Compound & Symmetry & System & Theory & Remark & Result \\
\hline
MoN (molybdenum mononitride) & P6_3/mmc, no. 194 & - & SCAN & - & average DOS within approximately ±0.4 eV of the Fermi level 0.386 states/eV per atom \\
Li2Zn & R3m, no. 160 & (11-20) surface plane, film thickness 8.5 Å & PBE+D4 & - & surface formation energy 0.56 J m⁻² \\
CuGaTi2O6 & R3 & Hg substituting for Ga, 1 in 4 & DFT-PBE & - & substitution energy E_sub 3.78 eV \\
SiGe5C6 & P31m, no. 157 & - & WC & doubtful: it includes the strain energy of another functional's geometry & ΔEf 0.46 eV per atom \\
HfSe2 (hafnium diselenide) & P6_3/mmc, no. 194 & ultrathin sheet, 1L & PET-MAD-S 1.6 (machine-learned potential) & doubtful: it includes the strain energy of another functional's geometry & ΔEf -1.32 eV per atom \\
WMoTe4 & Pmmn, no. 59 & ultrathin sheet, 1L & rev-vdW-DF2 & - & E_vac − E_CBM 3.89 eV \\
SnGeO2 & P4/nmm, no. 129 & neutral Ge-site vacancy, 32-atom supercell & rVV10 & - & average outward displacement of the defect's nearest neighbors 0.242 Å; largest displacement of a host atom 0.247 Å \\
HgZn5S3Se3 & P3m1 & Cu substituting for Zn (site 1 of 5), 1 in 15 & DFT (LDA) & doubtful: it includes the strain energy of another functional's geometry & substitution energy E_sub 1.55 eV \\